DFT results

SrF2(111), reaction Sr(OCH3)2* → Sr vacancy + Sr(OCH3)2(g) at a top Sr atom (originally bonded to 7 F), 1.29 nm² cell by rev-vdW-DF2//r2SCAN+rVV10 (remark: not checked against measurements) => desorption energy of the etch product 5.91 eV
oxidation by aqueous H2O2 plus F⁻ anion of the Si-Si back bond of SiHF-Si on an edge of an H-capped Si10 cluster ((100) model), multi-step oxidation pathway, 3 extra explicit waters, 1 mol L⁻¹ pre-associated etchant by ωB97M-V/SMD//B3LYP-D4 (remark: this method missed its lab check; no saddle was found, so a constrained structure stands in for it) => electronic energy of the first transition state relative to the separated reactants (Si-O forms) -14.6 kJ/mol
otherwise H-covered 4H-SiC(11-20), reaction SiH2Cl* + H* → SiH2* + HCl(g) (elimination from an adsorbed fragment; the group's Cl leaves with the other site's H) at two bonded surface atoms (Si-SiH2Cl and C-H), 1.07 nm² cell by r2SCAN+rVV10 (remark: the reference surface relaxed to a lower form) => zero-point correction to the activation barrier -0.19 eV, zero-point correction to the reaction energy (to the separated products) -0.15 eV
HZO (HfZrO4) [P21, monoclinic], potassium replacing zirconium, alloy with an ordered atomic arrangement by DFT-r2SCAN (remark: this charge state isn't settled) => Bader charge of the K atom (defect charge +3) 0.82 e
titanium nitride (TiN) [Fm-3m, cubic], ordered alloy with Nb substituting for 1 of 8 Ti atoms, neutral Ti7NbN8 cell of symmetry Fm-3m, in tension along [100], other stresses relaxed by DFT-PBEsol (remark: not checked against measurements; earlier instabilities weren't tested; the pure host has one before its peak; too small to tell from the k-mesh's error) => change in the ideal tensile strength from the pure host's -0.7 %
wurtzite GaN [P63mc], B on Ga's site next to Fe on Ga's site, charge +1, spin 3, about C1 symmetry, nucleus: N with 3 Ga at 1.93 Å, 3.83 Å from the atom with the most spin by DFT-HSE06 (remark: a state with opposed spins is lower; not HSE06's ground state) => isotropic ¹⁴N hyperfine coupling a 5.26 MHz, axial ¹⁴N hyperfine coupling b (A∥ = a + 2b) 6.28 MHz, quadrupole coupling eQVzz/h of ¹⁴N 4.55 MHz, field-gradient asymmetry η 0.01, net spin on the atom (in its Voronoi cell) 0.822 electrons, net s spin on the atom (in its PAW sphere) 0.022 electrons
otherwise adsorbate-free AlN(10-10), reaction Al(CH3)2* → AlCH3* + CH3* (decomposition of an adsorbed fragment; the group's CH3 moves to a surface Al atom that is three or more bonds from its site, and its Al atom bonds to a surface N atom that is two bonds from its site) at two bonded surface atoms (Al-H and N-Al(CH3)2), 1.23 nm² supercell by r2SCAN+rVV10 => zero-point correction to the activation barrier -0.03 eV, zero-point correction to the reaction energy -0.01 eV
MgF2(110) slab, ligand transfer F* + AlCl(CH3)2 → CH3* + AlFCl(CH3), which hands CH3 to a top Mg atom (originally bonded to 5 F), 1.58 nm² surface cell by transition-state theory on rev-vdW-DF2//r2SCAN+rVV10 (remark: r2SCAN+rVV10 missed its lab check on barriers; a higher saddle may lie on the way; a lower path may exist; the barrier may be largely the molecule's release from another site; the products lie above the transition state; the saddle may be that of another motion) => log10 of the rate of crossing the barrier in s⁻¹ (from the gas at 1 Torr, per free site, 350 °C) -0.9, log10 of the rate constant of crossing the barrier in s⁻¹ (from the adsorbed state, 150 °C) -6.6, log10 of the rate constant of crossing the barrier in s⁻¹ (from the adsorbed state, 250 °C) -2.9, log10 of the rate constant of crossing the barrier in s⁻¹ (from the adsorbed state, 350 °C) -0.5
aqueous WO2(OH)-OWO2OH + H2PO4⁻ reaction (W–O cleavage, WO3 cluster model), pathway other than the lowest located, new ligand first coordinates at the metal center, 3 additional waters treated explicitly, 1 molar etchant by r2SCAN-D4/SMD//B3LYP-D4 (remark: this method missed its lab check; the metal has fewer neighbors than in many solids, so may react far more easily than its film; the metal may hold too few waters; ωB97M-V's barriers on metals are below measured ones; forms with a further bridge, which can be much lower, were left out) => Gibbs energy barrier at 25 °C (largest rise from the reactants or any minimum reached first) 42.8 kJ/mol
(-111)-oriented monoclinic HfO2 after surface hydroxylation (2.3 × 10¹⁴ terminal and 2.3 × 10¹⁴ bridging OH groups/cm²), surface O atom (bonded to 2 Hf; accepting an H bond from N; 0.7 Å below the adsorbate-free surface's top heavy atom) beside reacted Ta(NtBu)(NEt2)3 (turned into C16H40N4Ta (with H from the slab, on O)), at a coverage of 0.57/nm² by r2SCAN on r2SCAN+rVV10 geometries (remark: other products may be lower) => Bader charge of O (ground state) -1.24 e, Bader charge of O (with the core hole, counting its charge) -0.75 e
Zn4SeS3 [P-43m, cubic], interstitial tantalum atom, alloy with an ordered atomic arrangement by DFT-HSE06 (remark: a lower state may be missing; spin-orbit coupling matters here, and is left out; less sure for a partly filled d or f shell; the host's gap may be too narrow; this method missed its lab check) => transition level above valence band (+3/+2) 0.64 eV, transition level below conduction band (+3/+2) 2.39 eV, transition level above valence band (+2/+1) 2.20 eV, transition level below conduction band (+2/+1) 0.84 eV, transition level above valence band (+1/-1) 2.63 eV, transition level below conduction band (+1/-1) 0.40 eV
β-Si3N4(0001) (NH2: 6.0 nm⁻², NH: 6.0 nm⁻²), band of the scissor of NH2 bonded to Si (one mode per cell) at the reacting site after the step N-Hf(NH2)(NMe2)2* + NH3 → N-Hf(NH2)2(NMe2)* + HNMe2 (earlier: Hf(NMe2)4 binds at N-H and loses NMe2 as HNMe2, then NH3 replaces the grafted group's NMe2 with NH2, releasing HNMe2), cell area 1.5 nm² by r2SCAN+rVV10 (remark: such values missed their lab check in r2SCAN+rVV10; the product may have lower forms) => harmonic wavenumber 1546 cm-1, harmonic wavenumber with D in place of H 1154 cm-1